We ran PET-MAD-S 1.6 (machine-learned potential) on orthorhombic Fr2AgBiBr3Cl3 in Fmm2 (remark: doubtful: the cell and its end members may not have kept one structure) and found that its Fr2AgBiCl6–Fr2AgBiBr6 mixing energy (Fm-3m endmembers as reference) is 5.812 meV atom⁻¹.